First-principles data

formula  space group  method  remark  ballistic conductance per cross-sectional area of the bulk crystal for [110] transport at 300 K [×10¹⁵ S/m²]
RuSi  Pm$\bar{3}$m  RPBE on rescaled r2SCAN geometries  not checked against measurements  0.441